Calculated properties

When the (001) face of ordered Zr0.5Ti0.5Se2 (space group P2/m, no. 10) is calculated with r2SCAN+D4, the ionization potential is 5.6 eV.